First-principles data

| formula | system | theory | remark | result |
|---|---|---|---|---|
| amorphous Al2O3 with 7.2 OH per nm² | reaction O-H* + Ru(EtCp)2 → O-Ru(EtCp)* + EtCpH (Ru(EtCp)2 = bis(ethylcyclopentadienyl)ruthenium) at a full inhibitor layer of acetylacetone (enol) (bound by Hacac + OH* → C5H7O2* + H2O; 3.6 per nm²), 1.11 nm² cell, gas at 10 Pa | transition-state theory on ωB97M-V//r2SCAN+rVV10 | not checked against measurements; crowded by its periodic images; from a constrained structure, not a true saddle; one patch of a glass that a learned potential made; the final products' energy is unknown; the slab has a lower form; with estimated vibrations | log10 of the net rate per site in s⁻¹, ignoring competing reactions (150 °C) -50.3; log10 of the net rate per site in s⁻¹, ignoring competing reactions (250 °C) -41.2; log10 of the net rate per site in s⁻¹, ignoring competing reactions (350 °C) -35.0 |
| hydrogen-terminated silicon (110) surface with one H atom on each topmost Si | reaction Si-H* + B2H6 → Si-B2H5* + H2, at a gas pressure of 10 Pa, in a 1.25 nm² simulation cell | transition-state theory on ωB97M-V//r2SCAN+rVV10 | r2SCAN+rVV10 missed its lab check on sticking probabilities; a lower path may exist | log10 of the net rate per site in s⁻¹, ignoring competing reactions (150 °C) -20.2; log10 of the net rate per site in s⁻¹, ignoring competing reactions (250 °C) -16.0; log10 of the net rate per site in s⁻¹, ignoring competing reactions (350 °C) -13.2; log10 of the net rate per site in s⁻¹, ignoring competing reactions (450 °C) -11.1 |
| bare Ru(10$\bar{1}$0) slab | reaction BuSH → SBu* + H* (by S-H scission; BuSH = butanethiol), at a gas pressure of 10 Pa, in a 0.92 nm² simulation cell | transition-state theory on optB88-vdW//r2SCAN+rVV10 | r2SCAN+rVV10 missed its lab check on sticking probabilities; an upper limit; its electronic state is in doubt; no saddle was found; r2SCAN+rVV10's magnetism here may be an artefact | log10 of the net rate per site in s⁻¹, ignoring competing reactions (150 °C) 4.4; log10 of the net rate per site in s⁻¹, ignoring competing reactions (250 °C) 4.4; log10 of the net rate per site in s⁻¹, ignoring competing reactions (350 °C) 4.3; log10 of the net rate per site in s⁻¹, ignoring competing reactions (450 °C) 4.3 |
| amorphous HfO2 with 6.7 OH per nm² | reaction O-H* + Hf(NMe2)4 → O-Hf(NMe2)3* + HNMe2 (Hf(NMe2)4 = tetrakis(dimethylamido)hafnium) at a full inhibitor layer of (dimethylamino)trimethylsilane (bound by SiMe3(NMe2) + H* → SiC3H9* + C2H7N; 2.5 per nm²), less one molecule per cell,, 1.19 nm² cell, gas at 10 Pa | transition-state theory on rev-vdW-DF2//r2SCAN+rVV10 | not checked against measurements; from a constrained structure, not a true saddle; one patch of a glass that a learned potential made; with estimated vibrations | log10 of the net rate per site in s⁻¹, ignoring competing reactions (150 °C) 1.1; log10 of the net rate per site in s⁻¹, ignoring competing reactions (250 °C) -0.2; log10 of the net rate per site in s⁻¹, ignoring competing reactions (350 °C) -1.0 |
| bare W(110) slab | reaction MoO2Cl2 → MoO2Cl* + Cl* at a full inhibitor layer of butylphosphonic acid (bound by BuPO3H2 → PC4H10O3* + ½ H2; 5.4 per nm²), less one molecule per cell,, at a gas pressure of 10 Pa, in a 1.48 nm² simulation cell | transition-state theory on optB88-vdW//r2SCAN+rVV10 | not checked against measurements; from a constrained structure, not a true saddle; other bonds change too; the adsorbed precursor is ionized, so this holds only at about one per cell; the inhibitors move aside, over an unknown barrier; the reference layer relaxed to a lower form; the top may be a constrained point on the way into the layer; with estimated vibrations | log10 of the net rate per site in s⁻¹, ignoring competing reactions (250 °C) 2.7; log10 of the net rate per site in s⁻¹, ignoring competing reactions (400 °C) 2.2; log10 of the net rate per site in s⁻¹, ignoring competing reactions (550 °C) -0.5 |
| clean C54-TiSi$_{2}$(001) surface | reaction HfCpCl3 → HfCl3* + C5H5* (HfCpCl3 = trichloro(cyclopentadienyl)hafnium), at a gas pressure of 10 Pa, in a 1.57 nm² simulation cell | transition-state theory on optB88-vdW//r2SCAN+rVV10 | r2SCAN+rVV10 missed its lab check on sticking probabilities; a higher saddle may lie on the way; includes a rearrangement of the surface; other bonds change too; the product can fall back, so it assumes a further step that takes 1 s; the slab has a lower form; with estimated vibrations | log10 of the net rate per site in s⁻¹, ignoring competing reactions (150 °C) 1.8; log10 of the net rate per site in s⁻¹, ignoring competing reactions (250 °C) 1.6; log10 of the net rate per site in s⁻¹, ignoring competing reactions (350 °C) 1.4; log10 of the net rate per site in s⁻¹, ignoring competing reactions (450 °C) 1.3 |
| amorphous SiO2 with 4.1 OH per nm² | reaction O-[C4H12NSi]* + HfCl4 → O-HfCl3* + [C4H12NSi]Cl at a full inhibitor layer of bis(dimethylamino)dimethylsilane (bound by SiMe2(NMe2)2 + H* → SiC4H12N* + C2H7N; 2.1 per nm²), 1.45 nm² cell, gas at 10 Pa | transition-state theory on r2SCAN+rVV10 | not checked against measurements; from a constrained structure, not a true saddle; one patch of a glass that a learned potential made; other bonds change too; the slab has a lower form; with estimated vibrations | log10 of the net rate per site in s⁻¹, ignoring competing reactions (150 °C) -3.8; log10 of the net rate per site in s⁻¹, ignoring competing reactions (250 °C) -3.2; log10 of the net rate per site in s⁻¹, ignoring competing reactions (350 °C) -2.8 |
| TiN (100), bare | reaction SiMe3(NMe2) → SiMe3* + NMe2* (SiMe3(NMe2) = (dimethylamino)trimethylsilane), at a gas pressure of 10 Pa, in a 1.16 nm² simulation cell | transition-state theory on optB88-vdW//r2SCAN+rVV10 | r2SCAN+rVV10 missed its lab check on sticking probabilities; the product can fall back, so it assumes a further step that takes 1 s; with estimated vibrations | log10 of the net rate per site in s⁻¹, ignoring competing reactions (150 °C) -10.8; log10 of the net rate per site in s⁻¹, ignoring competing reactions (250 °C) -11.9; log10 of the net rate per site in s⁻¹, ignoring competing reactions (350 °C) -12.6; log10 of the net rate per site in s⁻¹, ignoring competing reactions (450 °C) -13.0 |
| bare Cu(111) slab | reaction Hhfac → hfac* + H* (by O-H scission; Hhfac = hexafluoroacetylacetone (enol)), at a gas pressure of 10 Pa, in a 0.88 nm² simulation cell | transition-state theory on r2SCAN+rVV10 | this method missed its lab check on sticking probabilities; assumes that the H is carried off | log10 of the net rate per site in s⁻¹, ignoring competing reactions (150 °C) 1.1; log10 of the net rate per site in s⁻¹, ignoring competing reactions (250 °C) 0.8; log10 of the net rate per site in s⁻¹, ignoring competing reactions (350 °C) 0.7; log10 of the net rate per site in s⁻¹, ignoring competing reactions (450 °C) 0.6 |
| bare Mo(110) | reaction MoCl5 → MoCl4* + Cl* at a full inhibitor layer of isopropanol (bound by iPrOH → C3H7O* + ½ H2; 3.9 per nm²), 1.54 nm² cell, gas at 10 Pa | transition-state theory on optB88-vdW//r2SCAN+rVV10 | not checked against measurements; other bonds change too; the inhibitors move aside, over an unknown barrier; the product can fall back, so it assumes a further step that takes 1 s; with estimated vibrations | log10 of the net rate per site in s⁻¹, ignoring competing reactions (250 °C) 2.2; log10 of the net rate per site in s⁻¹, ignoring competing reactions (400 °C) 1.7; log10 of the net rate per site in s⁻¹, ignoring competing reactions (550 °C) 1.4 |
| O-bound (ethylcyclopentadienyl)ruthenium fragment from the reaction of (EtCp)2Ru with surface O-H (byproduct EtCpH) on amorphous Ta$_{2}$O$_{5}$ having 4.7 OH per nm² | reaction Ru(EtCp)* + H2 → RuH* + EtCpH, at a gas pressure of 10 Pa, in a 1.27 nm² simulation cell | transition-state theory on r2SCAN+rVV10 | not checked against measurements; a lower path may exist; a structure isn't fully relaxed; one patch of a glass that a learned potential made; other bonds change too; the adsorbed molecule has a nearly broken bond; the product can fall back, so it assumes a further step that takes 1 s; the saddle covers only part of the step; the slab has a lower form; with estimated vibrations | log10 of the net rate per site in s⁻¹, ignoring competing reactions (150 °C) -14.8; log10 of the net rate per site in s⁻¹, ignoring competing reactions (250 °C) -14.2; log10 of the net rate per site in s⁻¹, ignoring competing reactions (350 °C) -13.8; log10 of the net rate per site in s⁻¹, ignoring competing reactions (450 °C) -13.6 |
| non-crystalline TiO$_{2}$ with 4.1 surface OH groups per square nanometer | reaction BuPO3H2 → O2P(OH)Bu* + H* (by O-H scission; BuPO3H2 = butylphosphonic acid), at a gas pressure of 10 Pa, in a 1.46 nm² simulation cell | transition-state theory on rev-vdW-DF2//r2SCAN+rVV10 | this method missed its lab check on sticking probabilities; one patch of a glass that a learned potential made; the product can fall back, so it assumes a further step that takes 1 s | log10 of the net rate per site in s⁻¹, ignoring competing reactions (150 °C) 1.0; log10 of the net rate per site in s⁻¹, ignoring competing reactions (250 °C) 0.9; log10 of the net rate per site in s⁻¹, ignoring competing reactions (350 °C) -0.9; log10 of the net rate per site in s⁻¹, ignoring competing reactions (450 °C) -3.0 |
| amorphous Si3N4 with 4.3 NH2 and 4.3 NH per nm² | reaction Ru(tmm)(CO)3 → Ru(tmm)(CO)2* + CO (Ru(tmm)(CO)3 = tricarbonyl(trimethylenemethane)ruthenium) at a full inhibitor layer of benzoic acid (bound by PhCOOH + NH2* → C7H5O2* + NH3; 4.3 per nm²), 1.16 nm² cell, gas at 10 Pa | transition-state theory on HSE06-D3(BJ)//r2SCAN+rVV10 | not checked against measurements; from a constrained structure, not a true saddle; its edge-sharing tetrahedra may be unusually reactive; one patch of a glass that a learned potential made; the final products' energy is unknown; the slab has a lower form; with estimated vibrations | log10 of the net rate per site in s⁻¹, ignoring competing reactions (150 °C) -60.8; log10 of the net rate per site in s⁻¹, ignoring competing reactions (250 °C) -49.2; log10 of the net rate per site in s⁻¹, ignoring competing reactions (350 °C) -41.3 |
| Si0.5Ge0.5(100), with OH on each dimer's Si and H on its Ge, on alternate sides of the row | reaction OH* + BuSH → SBu* + H2O (BuSH = butanethiol), at a gas pressure of 10 Pa, in a 1.22 nm² simulation cell | transition-state theory on r2SCAN+rVV10 | this method missed its lab check on sticking probabilities; one random arrangement of the alloy; with estimated vibrations | log10 of the net rate per site in s⁻¹, ignoring competing reactions (150 °C) -10.4; log10 of the net rate per site in s⁻¹, ignoring competing reactions (250 °C) -8.7; log10 of the net rate per site in s⁻¹, ignoring competing reactions (350 °C) -7.5; log10 of the net rate per site in s⁻¹, ignoring competing reactions (450 °C) -6.7 |